Simulation summary

At the transition-state theory on CCSD(T)//PBE0-D3(BJ) level, the gas-phase reaction SnH3(SH) → SnH2 + H2S (remark: not checked against measurements) shows a common logarithm of the unimolecular rate coefficient in the high-pressure limit (s⁻¹), 200 °C of -6.8, a common logarithm of the unimolecular rate coefficient in the high-pressure limit (s⁻¹), 300 °C of -3.2 and a common logarithm of the unimolecular rate coefficient in the high-pressure limit (s⁻¹), 400 °C of -0.7.

At the transition-state theory on PBE0-D3(BJ) level, the gas-phase reaction Si(NEtMe)4 → SiH(NEtMe)3 + MeN=CHMe (remark: not checked against measurements) shows a common logarithm of the unimolecular rate coefficient in the high-pressure limit (s⁻¹), 200 °C of -21.6, a common logarithm of the unimolecular rate coefficient in the high-pressure limit (s⁻¹), 300 °C of -15.5 and a common logarithm of the unimolecular rate coefficient in the high-pressure limit (s⁻¹), 400 °C of -11.2.

At the transition-state theory on PBE0-D3(BJ) level, the gas-phase reaction SiH2(NHtBu)2 → SiH(NHtBu) + tBuNH2 (remark: not checked against measurements) shows a common logarithm of the unimolecular rate coefficient in the high-pressure limit (s⁻¹), 200 °C of -17.5, a common logarithm of the unimolecular rate coefficient in the high-pressure limit (s⁻¹), 300 °C of -12.1 and a common logarithm of the unimolecular rate coefficient in the high-pressure limit (s⁻¹), 400 °C of -8.3.

At the transition-state theory on r2SCAN-D4//PBE0-D3(BJ) level, the gas-phase reaction SnMe3(OiPr) → SnMe3(OH) + propene (remark: not checked against measurements) shows a common logarithm of the unimolecular rate coefficient in the high-pressure limit (s⁻¹), 200 °C of -12.8, a common logarithm of the unimolecular rate coefficient in the high-pressure limit (s⁻¹), 300 °C of -8.2 and a common logarithm of the unimolecular rate coefficient in the high-pressure limit (s⁻¹), 400 °C of -4.9.

At the transition-state theory on ωB97M(2)//PBE0-D3(BJ) level, the gas-phase reaction Sn(OtBu)4 → Sn(OH)(OtBu)3 + Me2C=CH2 (remark: not checked against measurements) shows a common logarithm of the unimolecular rate coefficient in the high-pressure limit (s⁻¹), 200 °C of -11.7, a common logarithm of the unimolecular rate coefficient in the high-pressure limit (s⁻¹), 300 °C of -7.1 and a common logarithm of the unimolecular rate coefficient in the high-pressure limit (s⁻¹), 400 °C of -3.8.

At the transition-state theory on r2SCAN-D4//PBE0-D3(BJ) level, the gas-phase reaction SnCl3(OEt) → SnHCl3 + MeCHO (remark: not checked against measurements) shows a common logarithm of the unimolecular rate coefficient in the high-pressure limit (s⁻¹), 200 °C of -7.8, a common logarithm of the unimolecular rate coefficient in the high-pressure limit (s⁻¹), 300 °C of -4.1 and a common logarithm of the unimolecular rate coefficient in the high-pressure limit (s⁻¹), 400 °C of -1.4.

At the transition-state theory on PBE0-D3(BJ) level, the gas-phase reaction SnH3(OtBu) → SnH2 + tBuOH (remark: not checked against measurements) shows a common logarithm of the unimolecular rate coefficient in the high-pressure limit (s⁻¹), 200 °C of -7.3, a common logarithm of the unimolecular rate coefficient in the high-pressure limit (s⁻¹), 300 °C of -3.7 and a common logarithm of the unimolecular rate coefficient in the high-pressure limit (s⁻¹), 400 °C of -1.1.

At the transition-state theory on r2SCAN-D4//PBE0-D3(BJ) level, the gas-phase reaction SiCl3(NHEt) → SiCl3(NH2) + C2H4 (remark: not checked against measurements) shows a common logarithm of the unimolecular rate coefficient in the high-pressure limit (s⁻¹), 200 °C of -18.3, a common logarithm of the unimolecular rate coefficient in the high-pressure limit (s⁻¹), 300 °C of -12.7 and a common logarithm of the unimolecular rate coefficient in the high-pressure limit (s⁻¹), 400 °C of -8.8.

According to transition-state theory on CCSD(T)//PBE0-D3(BJ), the gas-phase reaction GaH2(OEt) → GaH2(OH) + C2H4 (remark: not checked against measurements) has a common logarithm of the unimolecular rate coefficient in the high-pressure limit (s⁻¹), 200 °C of -16.2, a common logarithm of the unimolecular rate coefficient in the high-pressure limit (s⁻¹), 300 °C of -11.0 and a common logarithm of the unimolecular rate coefficient in the high-pressure limit (s⁻¹), 400 °C of -7.4.

At the transition-state theory on PBE0-D3(BJ) level, the gas-phase reaction Ti(MeCp)(OtBu)3 → Ti(MeCp)(OH)(OtBu)2 + Me2C=CH2 (remark: not checked against measurements) shows a common logarithm of the unimolecular rate coefficient in the high-pressure limit (s⁻¹), 200 °C of -11.7, a common logarithm of the unimolecular rate coefficient in the high-pressure limit (s⁻¹), 300 °C of -7.2 and a common logarithm of the unimolecular rate coefficient in the high-pressure limit (s⁻¹), 400 °C of -4.1.

According to transition-state theory on r2SCAN-D4//PBE0-D3(BJ), the gas-phase reaction ZnCl(OEt) → ZnCl(OH) + C2H4 (remark: not checked against measurements) has a common logarithm of the unimolecular rate coefficient in the high-pressure limit (s⁻¹), 200 °C of -12.7, a common logarithm of the unimolecular rate coefficient in the high-pressure limit (s⁻¹), 300 °C of -8.1 and a common logarithm of the unimolecular rate coefficient in the high-pressure limit (s⁻¹), 400 °C of -4.9.

At the transition-state theory on PBE0-D3(BJ) level, the gas-phase reaction Nb(OiPr)5 → NbH(OiPr)4 + Me2CO (remark: not checked against measurements; the saddle lies below the separated products) shows a common logarithm of the unimolecular rate coefficient in the high-pressure limit (s⁻¹), 200 °C of -4.8, a common logarithm of the unimolecular rate coefficient in the high-pressure limit (s⁻¹), 300 °C of -1.7 and a common logarithm of the unimolecular rate coefficient in the high-pressure limit (s⁻¹), 400 °C of 0.5.

At the transition-state theory on ωB97M(2)//PBE0-D3(BJ) level, the gas-phase reaction BCl2(NHEt) → BHCl2 + HN=CHMe (remark: not checked against measurements) shows a common logarithm of the unimolecular rate coefficient in the high-pressure limit (s⁻¹), 200 °C of -14.5, a common logarithm of the unimolecular rate coefficient in the high-pressure limit (s⁻¹), 300 °C of -9.7 and a common logarithm of the unimolecular rate coefficient in the high-pressure limit (s⁻¹), 400 °C of -6.3.

According to transition-state theory on PBE0-D3(BJ), the gas-phase reaction BiH2Ph → BiH + C6H6 (remark: not checked against measurements; the products need a change of spin) has a common logarithm of the unimolecular rate coefficient in the high-pressure limit (s⁻¹), 200 °C of 0.4, a common logarithm of the unimolecular rate coefficient in the high-pressure limit (s⁻¹), 300 °C of 2.6 and a common logarithm of the unimolecular rate coefficient in the high-pressure limit (s⁻¹), 400 °C of 4.2.

At the transition-state theory on ωB97M-V//PBE0-D3(BJ) level, the gas-phase reaction TaF4(OEt) → TaHF4 + MeCHO (remark: not checked against measurements; the saddle lies below the separated products) shows a common logarithm of the unimolecular rate coefficient in the high-pressure limit (s⁻¹), 200 °C of -7.5, a common logarithm of the unimolecular rate coefficient in the high-pressure limit (s⁻¹), 300 °C of -3.9 and a common logarithm of the unimolecular rate coefficient in the high-pressure limit (s⁻¹), 400 °C of -1.3.

According to transition-state theory on r2SCAN-D4//PBE0-D3(BJ), the gas-phase reaction BH2(NEtMe) → BH + HNEtMe (remark: not checked against measurements; the saddle lies below the separated products; the program warned about an electronic state) has a common logarithm of the unimolecular rate coefficient in the high-pressure limit (s⁻¹), 200 °C of -40.4, a common logarithm of the unimolecular rate coefficient in the high-pressure limit (s⁻¹), 300 °C of -30.2 and a common logarithm of the unimolecular rate coefficient in the high-pressure limit (s⁻¹), 400 °C of -23.1.

At the transition-state theory on ωB97M-V//PBE0-D3(BJ) level, the gas-phase reaction ZnHEt → ZnH2 + C2H4 (remark: not checked against measurements) shows a common logarithm of the unimolecular rate coefficient in the high-pressure limit (s⁻¹), 200 °C of -7.9, a common logarithm of the unimolecular rate coefficient in the high-pressure limit (s⁻¹), 300 °C of -4.3 and a common logarithm of the unimolecular rate coefficient in the high-pressure limit (s⁻¹), 400 °C of -1.7.

At the transition-state theory on ωB97M(2)//PBE0-D3(BJ) level, the gas-phase reaction SbH2(NMe2) → SbH3 + MeN=CH2 (remark: not checked against measurements) shows a common logarithm of the unimolecular rate coefficient in the high-pressure limit (s⁻¹), 200 °C of -19.4, a common logarithm of the unimolecular rate coefficient in the high-pressure limit (s⁻¹), 300 °C of -13.7 and a common logarithm of the unimolecular rate coefficient in the high-pressure limit (s⁻¹), 400 °C of -9.7.

At the transition-state theory on ωB97M-V//PBE0-D3(BJ) level, the gas-phase reaction Zr(NiPr2)(OMe)3 → Zr(NHiPr)(OMe)3 + propene (remark: not checked against measurements) shows a common logarithm of the unimolecular rate coefficient in the high-pressure limit (s⁻¹), 200 °C of -17.8, a common logarithm of the unimolecular rate coefficient in the high-pressure limit (s⁻¹), 300 °C of -12.4 and a common logarithm of the unimolecular rate coefficient in the high-pressure limit (s⁻¹), 400 °C of -8.7.

At the transition-state theory on ωB97M(2)//PBE0-D3(BJ) level, the gas-phase reaction TeH(NiPr2) → Te + HNiPr2 (remark: not checked against measurements; the products need a change of spin) shows a common logarithm of the unimolecular rate coefficient in the high-pressure limit (s⁻¹), 200 °C of -1.8, a common logarithm of the unimolecular rate coefficient in the high-pressure limit (s⁻¹), 300 °C of 0.8 and a common logarithm of the unimolecular rate coefficient in the high-pressure limit (s⁻¹), 400 °C of 2.6.

At the transition-state theory on CCSD(T)//PBE0-D3(BJ) level, the gas-phase reaction SiF3(OiPr) → SiHF3 + Me2CO (remark: not checked against measurements) shows a common logarithm of the unimolecular rate coefficient in the high-pressure limit (s⁻¹), 200 °C of -20.6, a common logarithm of the unimolecular rate coefficient in the high-pressure limit (s⁻¹), 300 °C of -14.7 and a common logarithm of the unimolecular rate coefficient in the high-pressure limit (s⁻¹), 400 °C of -10.6.

At the transition-state theory on ωB97M(2)//PBE0-D3(BJ) level, the gas-phase reaction AlH2(iPr) → AlH + C3H8 (remark: not checked against measurements) shows a common logarithm of the unimolecular rate coefficient in the high-pressure limit (s⁻¹), 200 °C of -14.5, a common logarithm of the unimolecular rate coefficient in the high-pressure limit (s⁻¹), 300 °C of -9.7 and a common logarithm of the unimolecular rate coefficient in the high-pressure limit (s⁻¹), 400 °C of -6.4.

At the transition-state theory on PBE0-D3(BJ) level, the gas-phase reaction WHCl3 → WCl2 + HCl (remark: not checked against measurements; the products need a change of spin) shows a common logarithm of the unimolecular rate coefficient in the high-pressure limit (s⁻¹), 200 °C of -19.7, a common logarithm of the unimolecular rate coefficient in the high-pressure limit (s⁻¹), 300 °C of -13.8 and a common logarithm of the unimolecular rate coefficient in the high-pressure limit (s⁻¹), 400 °C of -9.6.

At the transition-state theory on r2SCAN-D4//PBE0-D3(BJ) level, the gas-phase reaction ZnCl(NEt2) → ZnHCl + EtN=CHMe (remark: not checked against measurements) shows a common logarithm of the unimolecular rate coefficient in the high-pressure limit (s⁻¹), 200 °C of -5.1, a common logarithm of the unimolecular rate coefficient in the high-pressure limit (s⁻¹), 300 °C of -1.8 and a common logarithm of the unimolecular rate coefficient in the high-pressure limit (s⁻¹), 400 °C of 0.5.

At the transition-state theory on ωB97M-V//PBE0-D3(BJ) level, the gas-phase reaction SiH3(NiPr2) → SiH(NiPr2) + H2 (remark: not checked against measurements) shows a common logarithm of the unimolecular rate coefficient in the high-pressure limit (s⁻¹), 200 °C of -14.9, a common logarithm of the unimolecular rate coefficient in the high-pressure limit (s⁻¹), 300 °C of -9.9 and a common logarithm of the unimolecular rate coefficient in the high-pressure limit (s⁻¹), 400 °C of -6.5.

At the transition-state theory on PBE0-D3(BJ) level, the gas-phase reaction GaMe2(nPr) → GaHMe2 + propene (remark: not checked against measurements) shows a common logarithm of the unimolecular rate coefficient in the high-pressure limit (s⁻¹), 200 °C of -2.6, a common logarithm of the unimolecular rate coefficient in the high-pressure limit (s⁻¹), 300 °C of 0.1 and a common logarithm of the unimolecular rate coefficient in the high-pressure limit (s⁻¹), 400 °C of 2.1.

According to transition-state theory on ωB97M-V, the gas-phase reaction Zr(MeCp)(OiPr)3 → Zr(MeCp)H(OiPr)2 + Me2CO (remark: not checked against measurements; the saddle lies below the separated products) has a common logarithm of the unimolecular rate coefficient in the high-pressure limit (s⁻¹), 200 °C of -8.6, a common logarithm of the unimolecular rate coefficient in the high-pressure limit (s⁻¹), 300 °C of -4.9 and a common logarithm of the unimolecular rate coefficient in the high-pressure limit (s⁻¹), 400 °C of -2.4.

According to transition-state theory on PBE0-D3(BJ), the gas-phase reaction Nb(NtBu)H(NEt2)2 → Nb(NtBu)(NEt2) + HNEt2 (remark: not checked against measurements; the saddle lies below the separated products; a ground state's spin is unsure; the products need a change of spin) has a common logarithm of the unimolecular rate coefficient in the high-pressure limit (s⁻¹), 200 °C of -11.7, a common logarithm of the unimolecular rate coefficient in the high-pressure limit (s⁻¹), 300 °C of -6.3 and a common logarithm of the unimolecular rate coefficient in the high-pressure limit (s⁻¹), 400 °C of -3.4.

At the transition-state theory on ωB97M-V//PBE0-D3(BJ) level, the gas-phase reaction InH2(NEtMe) → InH + HNEtMe (remark: not checked against measurements) shows a common logarithm of the unimolecular rate coefficient in the high-pressure limit (s⁻¹), 200 °C of -9.3, a common logarithm of the unimolecular rate coefficient in the high-pressure limit (s⁻¹), 300 °C of -5.4 and a common logarithm of the unimolecular rate coefficient in the high-pressure limit (s⁻¹), 400 °C of -2.6.

According to transition-state theory on PBE0-D3(BJ), the gas-phase reaction TeHI → Te + HI (remark: not checked against measurements; the products need a change of spin) has a common logarithm of the unimolecular rate coefficient in the high-pressure limit (s⁻¹), 200 °C of -4.5, a common logarithm of the unimolecular rate coefficient in the high-pressure limit (s⁻¹), 300 °C of -1.4 and a common logarithm of the unimolecular rate coefficient in the high-pressure limit (s⁻¹), 400 °C of 0.8.

At the transition-state theory on ωB97M-V//PBE0-D3(BJ) level, the gas-phase reaction Sn(iPr)Cl3 → SnHCl3 + propene (remark: not checked against measurements) shows a common logarithm of the unimolecular rate coefficient in the high-pressure limit (s⁻¹), 200 °C of -21.9, a common logarithm of the unimolecular rate coefficient in the high-pressure limit (s⁻¹), 300 °C of -15.7 and a common logarithm of the unimolecular rate coefficient in the high-pressure limit (s⁻¹), 400 °C of -11.4.

At the transition-state theory on ωB97M(2)//PBE0-D3(BJ) level, the gas-phase reaction Mg(tBu)2 → MgH(tBu) + Me2C=CH2 (remark: not checked against measurements) shows a common logarithm of the unimolecular rate coefficient in the high-pressure limit (s⁻¹), 200 °C of -2.2, a common logarithm of the unimolecular rate coefficient in the high-pressure limit (s⁻¹), 300 °C of 0.7 and a common logarithm of the unimolecular rate coefficient in the high-pressure limit (s⁻¹), 400 °C of 2.7.